Task: estimate the HSE result for Rb2NbI2Cl4 (Fmmm).
Answer: calculated electronic band gap 1.45 eV

Task: estimate the HSE result for CsRbCdBr4 (Ama2).
Answer: calculated electronic band gap 4.75 eV

Task: estimate the HSE result for Y3SbTe2 (Immm).
Answer: calculated electronic band gap 0.00 eV

Task: estimate the r²SCAN result for ZrNi4Pd (F-43m).
Answer: calculated electronic band gap 0.00 eV

Task: estimate the HSE result for PtF4 (P212121).
Answer: calculated electronic band gap 3.16 eV

Q: What does HSE give for GeNb3Se6 (P63/mcm)?
A: The calculated electronic band gap is 0.00 eV.

Task: estimate the r²SCAN result for ScMgAu (Pnma).
Answer: calculated electronic band gap 0.00 eV

Task: estimate the HSE result for CsCl-type TlI.
Answer: calculated electronic band gap 2.21 eV
When TlI (Cmcm) is measured, the band gap is 2.8 eV.

Task: estimate the HSE result for SrAg2GeS4 (I222).
Answer: calculated electronic band gap 1.41 eV
In experiments on SrAg2GeS4 (tetragonal), the band gap is 1.73 eV.

Task: estimate the HSE result for CaMoF5 (C2/c).
Answer: calculated electronic band gap 3.72 eV

Q: What does HSE give for Ag2TiTe3 (C2/m)?
A: The calculated electronic band gap is 0.62 eV.

Q: What does HSE give for BaPa4O10 (R-3m)?
A: The calculated electronic band gap is 0.32 eV.

Task: estimate the HSE result for Sr2Pb2Cu3CmO8 (P2/m).
Answer: calculated electronic band gap 2.15 eV

Task: estimate the HSE result for C20H22CuO4 (P-1).
Answer: calculated electronic band gap 3.08 eV

Task: estimate the HSE result for Li2UBr6 (P-31c).
Answer: calculated electronic band gap 3.02 eV

Q: What does r²SCAN give for CaPd5In7 (Imm2)?
A: The calculated electronic band gap is 0.00 eV.

Q: What does HSE give for MgZnTe2 (R3m)?
A: The calculated electronic band gap is 2.34 eV.

Q: What does HSE give for Eu(ClO4)3 (P63/m)?
A: The calculated electronic band gap is 2.09 eV.

Q: What does HSE give for LiVCl2F4 (I4/mmm)?
A: The calculated electronic band gap is 2.29 eV.

Task: estimate the r²SCAN result for Ca3Ni2Si3 (Cmcm).
Answer: calculated electronic band gap 0.00 eV

Q: What does r²SCAN give for Ca5RhPd4 (P4/mmm)?
A: The calculated electronic band gap is 0.00 eV.

Task: estimate the r²SCAN result for V2Ni6Ir (C2/m).
Answer: calculated electronic band gap 0.00 eV

Q: What does r²SCAN give for Ta4NiSi (I422)?
A: The calculated electronic band gap is 0.00 eV.

Q: What does HSE give for Cs3Sr2UO6 (C2/m)?
A: The calculated electronic band gap is 2.94 eV.

Task: estimate the r²SCAN result for ScCoCuAl (F-43m).
Answer: calculated electronic band gap 0.00 eV

Q: What does r²SCAN give for α-cristobalite SiO2 (P41212)?
A: The calculated electronic band gap is 6.34 eV.
Experiment gives SiO2 (phase not stated) a band gap of 9.0 eV (300 K).

Task: estimate the HSE result for C6H8CdN10O2 (Fdd2).
Answer: calculated electronic band gap 5.67 eV

Task: estimate the r2SCAN+rVV10 result for C8H12Br2N5ORe (P-1).
Answer: calculated electronic band gap 2.24 eV

Q: What does GW (G0W0 from r2SCAN) give for HgGeS (P3m1)?
A: The calculated electronic band gap is 1.36 eV.

Q: What does r2SCAN+rVV10 give for Na2Cu2UTe4 (C2/m)?
A: The calculated electronic band gap is 0.00 eV.

Task: estimate the r2SCAN+rVV10 result for Sr3Bi5 (Fdd2).
Answer: calculated electronic band gap 0.00 eV

Q: What does HSE give for C4H14Cl2N2O6Zn (C2/c)?
A: The calculated electronic band gap is 6.16 eV.